Calculated properties

C on N's site next to a vacancy of B in BN in F-43m (in its lowest form at each charge) was studied in DFT-HSE06 (remark: not checked against measurements), where its relaxation volume (charge state -1, electron reservoir at the VBM) equals 2.6 Å³, its defect relaxation volume in charge state -1 at E<sub>F</sub> = E<sub>CBM</sub> equals 2.1 Å³, its (dE_f/dε_∥)_min over orientations, (001) biaxial strain, tension positive, q = -1, E<sub>F</sub> = E<sub>VBM</sub> equals -151 meV/%, its largest (most positive) strain derivative of the formation energy among defect orientations, (001) biaxial tension, charge state -1, Fermi level at the valence band maximum equals -77 meV/%, its minimum ∂E<sub>form</sub>/∂ε over orientations, uniaxial tension along [110] with lateral relaxation, charge state -1, Fermi level at E<sub>v</sub> equals -143 meV/% and its formation energy change per unit tensile strain under [110] uniaxial stress, highest value over orientations, q = -1, E<sub>F</sub> at the valence band maximum equals 0 meV/%.
A Ru<sub>Zr</sub> center in baddeleyite (ZrO<sub>2</sub>) (spin-polarized, total moment 1 μB at charge state -3 and 0 μB at charge state -4, not the lowest-energy structure but a metastable one at charge state -3) was studied in HISS (remark: one charge is never the lowest (negative U); this method missed its lab check), where its transition level ε(-3/-4) measured from the VBM equals 5.57 eV and its transition level ε(-3/-4) measured down from the CBM equals 0.56 eV.
the gas-phase reaction IrBr3 → IrBr2 + Br was studied in a collision-limit estimate on r2SCAN-D4//PBE0-D3(BJ) (remark: not checked against measurements; a ground state's spin is unsure; spin-orbit coupling is treated only roughly), where its log10 of an upper bound on the high-pressure rate constant in s⁻¹ at 200 °C equals -9.5, its log10 of an upper bound on the high-pressure rate constant in s⁻¹ at 300 °C equals -5.2 and its log10 of an upper bound on the high-pressure rate constant in s⁻¹ at 400 °C equals -2.2.
An H atom (of a hydroxyl; nearest O at 1.006 and 1.50 Å; its O has Ga at 1.85 Å (which has 4 O), Ga at 2.01 Å (6 O)) at interstitial H (charge -1; as a hydroxyl; nearest metals Ga at 2.2 Å, Ga at 2.5 Å, Ga at 2.7 Å, Zn at 2.8 Å and In at 3.0 Å) in amorphous InGaZnO4 was studied in LAK on r2SCAN geometries (remark: such values missed their lab check, which had only other elements; a learned potential made the glass; metals trap two of the electrons, and in HSE06 such forms are almost never as stable as charge +1; includes a lasting rearrangement of the glass), where its electric quadrupole coupling constant C_Q of the ²H nucleus equals 0.172 MHz and its asymmetry parameter of the nuclear quadrupole interaction equals 0.10.
Hf<sub>0.5</sub>Zr<sub>0.5</sub>O<sub>2</sub>, tetragonal, S.G. P42/nmc, 6.25% of cation sites occupied by Ge (epitaxially strained to the (001) plane of the polar phase at -1% biaxial strain, in its own lowest-energy orientation, single Hf<sub>15</sub>Zr<sub>15</sub>Ge<sub>2</sub>O<sub>64</sub> SQS) was studied in DFT-r2SCAN (remark: the same calculation in r2SCAN+rVV10 missed its lab check; the tetragonal cell has distorted in this method), where its energy relative to the polar o-phase (Pca2_1) film equals 7.2 meV per formula unit.
Within harmonic transition-state theory on rev-vdW-DF2, Ru(CH<sub>3</sub>CH)(ads) → Ru(ads) + CH<sub>3</sub>CH(ads) on Ru(0001) (remark: this method missed its lab check on barriers) is found to have a log10 of the forward rate constant in s⁻¹ at 200 °C of 9.8, a log10 of the forward rate constant in s⁻¹ at 300 °C of 10.4, a log10 of the forward rate constant in s⁻¹ at 400 °C of 10.8 and a 300 °C reverse rate constant per site at unit coverages, log10(k/s⁻¹) of 8.3.
A surface O atom (bonded to H and Zn, and to Zn of the adsorbate; 0.6 Å above the adsorbate-free surface's top heavy atom) beside the adsorbed product of the step O-ZnEt* + O3 → O-Zn(OOOEt)* (earlier: ZnEt2 binds at O-H and loses Et as C2H6) on hydroxylated wurtzite ZnO(0001), with 5.6 bridging OH per nm² (coverage 0.92 per nm²) was studied in r2SCAN ΔSCF on r2SCAN+rVV10 geometries (remark: its lab check passed, but had no case like this; the slab has an unscreened polarization field; the product may have lower forms), where its final-state contribution to the O 1s core-level shift relative to the substrate peak equals 1.17 eV.
Within DFT-PBEsol, the W_3 cluster on α-cristobalite SiO<sub>2</sub>(101) (4.9 NH<sub>2</sub>/nm²) (prior to any reaction with the substrate) (remark: the same calculation in r2SCAN+rVV10 missed its lab check; may include a change of the surface itself; rests on an intact structure that is metastable against reacting with the surface; the surface is metastable, as it has a lower form) is found to have an energy of the heaped or upright form less the flat-lying form of -0.76 eV.
Within B2GP-PLYP-D3(BJ)//ωB97X-D3(BJ), the gas-phase dissociation aniline → Ph + NH2 (remark: not checked against measurements) is found to have an energy required to break the bond at T = 0 K of 4.41 eV.
A C atom (in C7H10Pt; bonded to 3 C and Pt) of reacted Pt(MeCp)Me3 (split into C7H10Pt (on Co) and 2 × CH3 (on Co)) on clean Co(0001) surface (coverage 1.19 × 10¹⁴ cm⁻²) was studied in PBEsol ΔSCF on r2SCAN+rVV10 geometries (remark: not checked against measurements; other products may be lower), where its core-level C 1s binding-energy shift (relative to C bonded to 3 C and Pt in gaseous Pt(MeCp)Me3, after adding the adsorbate-free surface's work function) equals -1.18 eV.
the aqueous oxidation of the Si-Si bond of SiH2(OH)-SiH2OH (a cluster model of silicon) by peracetic acid (3 further explicit waters, etchant at 1 mol/L, multistep oxidation) was studied in ωB97M-V/SMD//B3LYP-D4 (remark: this method missed its lab check), where its activation free energy at 25 °C (largest rise from the reactants or any earlier minimum) equals 73.5 kJ/mol, its lg(k/s⁻¹) per bond from Eyring theory at 25 °C and c(etchant) = 1 mol/L equals -0.1 and its dilute-limit log k at 25 °C (k = second-order Eyring rate constant per bond in M⁻¹ s⁻¹) equals -0.1.
Within RPBE + defect scattering theory, interstitial P in Rh in Fm-3m is found to have a specific residual resistivity (dilute limit) of 3.70 μΩ cm per at.%.
Within optB86b-vdW on r2SCAN geometries, solute Pd atoms in Ru-Al compound RuAl in Pm-3m, #221 (chemical-potential range limited by precipitation of the pure elements or by vacancies forming spontaneously, without other compounds as competing phases) (remark: the same calculation in r2SCAN missed its lab check; this route is in doubt) is found to have an activation energy for Al-vacancy-mediated diffusion at equilibrium under Ru-rich conditions, referenced to the most stable site of 7.10 eV and an activation energy for Al-vacancy-mediated diffusion at equilibrium under Al-rich conditions, referenced to the most stable site of 10.87 eV.
Within ωB97M-V//r2SCAN+rVV10, a neutral In atom on Ga's site in clean GaAs (110) (in-plane supercell area 1.35 nm²) (remark: r2SCAN+rVV10 missed its lab check) is found to have a segregation energy from the sixth atomic layer to the top atomic layer, negative if favourable of -0.16 eV, a segregation energy from the sixth atomic layer to the second atomic layer, negative if favourable of -0.10 eV, a segregation energy from the sixth atomic layer to the third atomic layer, negative if favourable of -0.02 eV and an E<sub>seg</sub>(6→4), negative = favourable of 0.00 eV.
The reaction LaCl2* + F* + HCl(g) → LaCl3* + HF(g) at a top La atom (originally bonded to 9 F) on LaF<sub>3</sub> (0001) surface (1.33 nm² slab cell) was studied in ωB97M-V//r2SCAN+rVV10 (remark: not checked against measurements), where its energy of reaction for ligand uptake equals -0.18 eV.
conversion of the ring species cyclo[C(CHC)CCCHCHCH]* to cyclo[C(CC)CCCHCHCH]* with release of H* onto Mo(321) was studied in optB88-vdW//rev-vdW-DF2 (remark: the same calculation in rev-vdW-DF2 missed its lab check), where its E<sub>TS</sub> − E<sub>IS</sub>, with the adsorbed reactant as initial state equals 1.04 eV.
gaseous Fe(C2Me2)(CO)3 (name: (2-butyne)tricarbonyliron) was studied in r2SCAN-D4//ωB97X-D3(BJ) (remark: not checked against measurements; a ground state's spin is unsure), where its adiabatic IE equals 8.01 eV.
wurtzite AlN with La on 8.33% of the cation sites ((0001) film at +1% biaxial strain, one quasi-random Al44La4N48 cell) was studied in r2SCAN+rVV10, where its average Bader charge per Al atom equals 2.49 e, its average Bader charge per La atom equals 1.82 e and its average Bader charge per N atom equals -2.43 e.
Within DFT-r2SCAN, one chlorine atom introduced into the amorphous WN structure (in one cell, at the most stable site, with nearby atoms W 2.44, W 2.47, W 2.48, N 2.63, N 2.70, N 2.79, W 3.00 Å away) (remark: a most stable site has a host atom moved to another place, and a lower one may have been missed; a learned potential made the glass) is found to have a lowest of the three Cl vibrational frequencies with host atoms fixed of 257 1/cm, a Cl vibrational frequency (host atoms fixed, middle of three modes) of 289 1/cm and a ν<sub>max</sub> of the three Cl modes (host fixed) of 323 1/cm.
Within r2SCAN+rVV10, the reaction SiH3* → SiH2* + H* (decomposition of an adsorbed fragment; the group's H moves to a surface Si atom that is three or more bonds from its site, and its Si atom bonds to a surface Si atom that is two bonds from its site) at the two atoms of one dimer (Si-SiH3 and Si-H) on otherwise bare Si(001)-(2×1) (in-plane supercell area 2.36 nm²) (remark: this method missed its lab check on barriers; a bare dimer is flat rather than buckled in some state; a spin crossing wasn't calculated) is found to have a ΔE‡ of 0.93 eV and an activation energy for the back reaction of 1.64 eV.
A Si dangling bond (backed by three Si, a centre of the Pb family) near the interface of SiO<sub>2</sub> on Si<sub>0.75</sub>Ge<sub>0.25</sub>(110) coherently strained to Si (0.7 Å into the Si0.75Ge0.25 from interface 2, total charge +1, reaction: Si-H + H on an anion → bare Si + H2) was studied in DFT-r2SCAN (remark: one path at one site in one model; the H2 is bound to the site; the same calculation in HSE06 missed its lab check), where its energy barrier from the initial state to the transition state equals 0.45 eV, its barrier height for the reverse reaction equals 0.12 eV and its energy difference between final and initial states, E<sub>f</sub> − E<sub>i</sub> equals 0.33 eV.
Ag diffusion along the Σ5 (310)[001] symmetric tilt grain boundary in fcc Cu was studied in RPBE (remark: the same calculation in r2SCAN missed its lab check; may depend on the cell's width), where its Q = E<sub>f</sub> + E<sub>m</sub> along [001] (E<sub>f</sub> = 0 if no defect must form) equals 1.34 eV, its Q = E<sub>f</sub> + E<sub>m</sub> along [1-30] (E<sub>f</sub> = 0 if no defect must form) equals 1.40 eV, its activation energy in the easiest direction minus the bulk value equals -0.22 eV and its Q<sub>gb</sub>,min − Q<sub>bulk</sub> + E<sub>seg</sub> equals -0.88 eV.
Within PBE0-D3(BJ)//ωB97X-D3(BJ), the reaction SiHClBrI(g) + e⁻ → SiHClBr⁺(g) + I(g) + 2e⁻ (remark: not checked against measurements) is found to have a 0 K thermochemical threshold energy of 10.87 eV.
Within DFT-PBEsol, O randomly substituted for N in molybdenum nitride (Mo<sub>2</sub>N) in I4<sub>1</sub>/amd, #141 (N-site fraction 19%, overall site fraction 6.2/100) (remark: the perfect host distorts too; even the perfect host changes shape in PBEsol, so it may not keep this structure) is found to have a N(E<sub>F</sub>) of 0.68 states/(eV atom).